DFT results

Crystal, Symmetry, Case, Method, Result, experiment
Li3Zn3ScTi5O16, #4, -, HSE, calculated VBM–CBM gap 4.83 eV, -
LaMoO4, #15, (0 1 0) slab, r²SCAN, surface energy σ 0.72 J/m^2, -
Fe2Pt5, #15, (3 1 -2) slab, r²SCAN, surface energy σ 1.78 J/m^2, -
BeAl2SiN4, #121, -, DD-RSH-CAM, calculated VBM–CBM gap 5.67 eV, -
Dy5P4S, #87, -, "Meep, on r2SCAN", WGP ER (λ = 365 nm) 20.7 dB; transmission of the wire grid at 365 nm 69 %, -
Ca4Nb6O19, #197, -, HSE, calculated VBM–CBM gap 3.53 eV, -
Mg3Se2S, #9, -, r²SCAN, shear elastic modulus 19 GPa; Young's modulus E 50 GPa, -
NaLi2Ag2, #123, (2 0 1) slab, r²SCAN, WF 2.89 eV, -
AuSb, #225, -, r2SCAN+rVV10, volume per atom 22.8 A^3/atom, -
CuMnCl3, #12, -, r2SCAN+U+rVV10, shear elastic modulus 13 GPa; Young's modulus E 35 GPa, -
Hf2Ta2C3, #12, (1 0 1) slab, r²SCAN, WF 3.80 eV, -
columbite-type SnO2, -, -, r²SCAN, density 7.02 g/cc; energy relative to competing phases 17 meV/atom; E_coh per atom 4.79 eV/atom, "SnO2 (cassiterite, P42/mnm): density = 6.99 g/cm³ (gem-quality mineral); SnO2 (rutile, P42/mnm): cohesive energy = 330 kcal/mol"